[r²SCAN+U] TlPuO4 (P21/c): cell volume per atom = 17 Å³/atom
[r2SCAN meta-GGA] Fe7Al3H2 (Cmmm): magnetization = 1.56 T, spin polarization at EF = -32 %
[r²SCAN+rVV10] C16H19NO3S (P21): abs(CQ) for S = 6.06 MHz, highest S NQR frequency = 3.03 MHz
[r2SCAN meta-GGA] Mg2Au6ZnAl (P-1): electron occupation of the 5d subshell per gold atom = 9.7, band center ε_5d − EF of occupied Au states = -5.01 eV, electron occupation of the 3d subshell per zinc atom = 10, band center ε_3d − EF of occupied Zn states = -7.75 eV, electron occupation of the 3p subshell per aluminum atom = 2.7, band center ε_3p − EF of occupied Al states = -4.34 eV
[r2SCAN meta-GGA] YNi9Si3 (yttrium nickel silicide) (C2/m): single-crystal elastic constant C44 = 105 GPa, single-crystal elastic constant C55 = 64.2 GPa, single-crystal elastic constant C66 = 71.6 GPa, single-crystal elastic constant C15 = -6.0 GPa, single-crystal elastic constant C25 = -19.2 GPa, single-crystal elastic constant C35 = 9.0 GPa
[r2SCAN meta-GGA] intermetallic La2Cu2Al (Immm): Drude plasma energy ħΩ_p = 3.83 eV, RMS Fermi velocity = 3.52 ×10⁵ m/s, product of resistivity and mean free path = 12.7 ×10⁻¹⁶ Ω m², smallest principal plasma frequency = 3.30 eV, Drude plasma energy (maximum over directions) = 4.39 eV, ρλ product along the best axis = 9.85 ×10⁻¹⁶ Ω m²
[r2SCAN meta-GGA] intermetallic Nb2MnNi9 (P4/mmm): cell volume per atom = 12 Å³/atom
[r2SCAN meta-GGA] BaSiF6 (R-3m): me* = 0.71 m₀